Simulation summary

Formula, Space group, System, Theory, Remark, Result
Al2W5C3, R-3m, -, BEEF-vdW, doubtful: it includes the strain energy of another functional's geometry, enthalpy of formation 0.09 eV atom⁻¹
ZnCs2Cl3F2, Amm2, uniaxial strain ∥ [010]: +1%, OFR2, -, DOS within ~0.2 eV of EF 1.086 states/eV per atom
Ga5Al2N7, Imm2, Imm2 order with 29% unlike pairs, PET-OMAD-S (machine-learned potential), -, θD^el 652.9 K
Co6NbTa, Pmm2, -, HSE06, -, net magnetization 1.01 μB per atom
HfGa2MgO6, R3, -, r2SCAN, -, cell volume per atom 10.5 Å^3/atom
TiCaP2O8, C2/m, "(100)-plane biaxial strain: +3.6%, cell clamped out of plane", r2SCAN, doubtful: two programs disagree under PBEsol, strain energy Es 20.73 meV per atom
C8H18N2Te4, C2/m, external pressure of 2 GPa, DD-RSH-CAM, -, computed direct band gap 1.357 eV
Ge4SSeTe2, Fmm2, -, PET-MAD-S 1.6 (machine-learned potential), -, cell volume per atom 25.3 Å^3/atom
AuNb, P4/mmm, "(001) biaxial strain, ε = +1%", HISS, -, cell volume per atom 17.4 Å^3/atom
Al3Ga5Se5S3, P3m1, uniaxial strain ∥ [1-100]: +1.5%, rev-vdW-DF2, -, cell volume per atom 24.0 Å^3/atom
Ni2B (dinickel boride), I4/mcm, uniaxial strain ∥ [001]: -0.5%, PBEsol, -, "DOS within ~0.2 eV of EF 0.618 states/eV per atom; strain energy Es 0.209 meV per atom; σ (uniaxial, tension positive) -1.506 GPa"
SiGe7N16, R-3, -, r2SCAN, -, computed direct band gap 3.484 eV
CsLiZnTe2, I-4m2, -, WC, -, electron effective mass 0.18 m_0
SnGeSb, P-3m1, -, LAK, doubtful: it includes the strain energy of another functional's geometry, enthalpy of formation 0.15 eV atom⁻¹
Al4NiCo3, P3m1, -, r2SCAN, -, net magnetization 0.64 μB per atom
ZrPdGe, P-6m2, -, PET-OMAD-S (machine-learned potential), -, B0 145 GPa
Sr2FeNbO6, C2/m, -, r2SCAN+rVV10, not the ground state, maximum spin magnetic moment on a single atom 4.063 μB
SnZrNi2O6, R3, ferromagnetically ordered, PBEsol+SOC, -, computed VBM–CBM gap 0.65 eV
rhombohedral Lu6MoO12, R-3, -2% uniaxial strain along [0001], PET-OMat-S+D3(BJ) (machine-learned potential), -, cell volume per atom 12.4 Å^3/atom
Sr2OTe, P4/nmm, -, r2SCAN, -, cell volume per atom 27.4 Å^3/atom
Pb3GeO5, P-43m, -, AM05, -, lowest q = 0 optical phonon frequency ν_opt (minus sign if imaginary) -128.7 cm-1
ScPt6Ga, P4/mmm, -, WC, -, DOS within ~0.2 eV of EF 0.654 states/eV per atom
AlRuCo3Ti3, C2221, -, LDA, -, DOS within ~0.4 eV of EF 0.940 states/eV per atom
Al2Ga2NP3, Cm, "(100) biaxial strain, ε = -1%", TPSS, doubtful: the gap is so narrow that the bands may be inverted, electron effective mass 0.34 m_0